First-principles data

Au₄SnSiBi₄ (No. 6) | PBEsol | mean interatomic distance between tin and its 3 nearest neighbouring atoms 2.743 angstrom | mean interatomic distance between silicon and its 3 nearest neighbouring atoms 2.467 angstrom